DFT results

IGZO in R3m, Ca on the Ga site, ordered cell, defect charge -1
functional: PBEsol
remark: its small supercell probably lowers the symmetry
on-site spring constant k_min of calcium in the most compliant direction: 13.4 eV/Å²
Ca self-force constant in the principal direction of intermediate stiffness: 14.5 eV/Å²
on-site IFC of Ca (stiffest axis): 14.5 eV/Å²